NbRu4Sc (space group F-43m), lattice parameters set to ScNbCo4 values by PBEsol+SOC => density of states within about 0.2 eV of the Fermi level 0.917 states/eV per atom
AlGa4NP3Sb (space group Cm) by PET-MAD-S 1.6 (machine-learned potential) => shear modulus (Hill average) 48.57 GPa, Young's modulus (Hill average) 121.3 GPa, highest zone-centre vibration of the computed cell 651.3 cm⁻¹, Poisson's ratio (Hill average) 0.249, longitudinal speed of sound in a polycrystal 5.652 km/s, transverse speed of sound in a polycrystal 3.267 km/s
ordered Cd0.25Zn0.75O (space group P-4m2) by r2SCAN => mean electron mass 0.13 m_e
HgLi2Te2 (space group I4/mmm) by r2SCAN => energy of formation -0.64 eV/atom
AlMoZn2 (space group P4/mmm) by PBEsol => elastic Debye temperature 429.9 K
Co2Ga3Mn (space group P4/mmm), (110) in-plane biaxial strain of -2.4% by PET-OMat-S (machine-learned potential) => lowest optical phonon at the zone centre (negative if imaginary) 97.41 cm⁻¹
O5Sc2Sr2 (space group P4/mmm) by HSE06 (remark: without LO-TO splitting) => top optical phonon 779 cm-1
AgAlNi2O4 (space group I-42m) by r2SCAN (remark: doubtful: the run may have ended in a false, metastable or unconverged electronic or spin state) => energy of formation -1.38 eV/atom
OsSbV (space group F-43m) by PET-OMat-S (machine-learned potential) => lowest optical phonon at the zone centre (negative if imaginary) 163.7 cm⁻¹
BaCuGeSn2 (space group I4mm) by HISS => theoretical band gap 0.00 eV
MgS2 (space group R-3m) by AFQMC => cohesive energy 3.586 eV/atom
ClFILa (space group R3m) by HSE06+D3(BJ) => theoretical band gap 4.11 eV
Rb2SSb2Te3 (space group P1) by AK13 => theoretical band gap 1.82 eV
CaO6SiTe (space group P-6c2) by PBEsol => bulk modulus 123 GPa
AgS2Y (space group P2/m) by vdW-DF2 => energy of formation -1.56 eV/atom
CaGaOP (space group P3m1) by TM => theoretical band gap 1.85 eV
MoAl (space group Pm-3m) by r2SCAN => energy of formation 0.11 eV/atom
B19 NbPt by optB86b-vdW => volume 16.2 Å³/atom
ordered Hf0.5Zr0.5O2 (space group Pmmn), superlattice with a 2 + 2 repeat by r2SCAN => density 8.249 g/cm³, mean distance to the nearest neighbour 2.067 Å, lattice constant a 3.589 Å, lattice constant b 3.589 Å, lattice constant c 10.43 Å, mean distance from Zr to its 4 nearest neighbours 2.070 Å
Ag4NiAu (space group P4/mmm) by MACE-MPA-0 (machine-learned potential) => volume 16.8 Å³/atom
Ca4ClIP2 (space group R-3m) by PET-OMat-S (machine-learned potential) => shear modulus (Hill average) 20.20 GPa, Young's modulus (Hill average) 50.40 GPa, elastic constant C11 72.68 GPa, elastic constant C12 22.59 GPa, elastic constant C13 15.46 GPa, elastic constant C33 52.24 GPa
CoH6Y (space group R-3m) by TPSS => mean electron mass 0.70 m_e
CsNa2Bi (space group Fm-3m) by HSE06 => energy of formation -0.39 eV/atom
Be2CdSSe2 (space group Cmc21) by PET-MAD-S 1.6 (machine-learned potential) => bulk modulus 71 GPa